How well do first-principles methods describe RbTlO2 (R-3m)?

Lattice constant c. In the lab it is 19.14 Å (CsCl2I type) and 19.1 Å (α-NaFeO2 type). Calculations give 18.99 Å with DFT-PBEsol.

Lattice constant a. Experiment gives 3.46 Å (α-NaFeO2 type) and 3.458 Å (CsCl2I type). Calculations give 3.481 Å with DFT-PBEsol.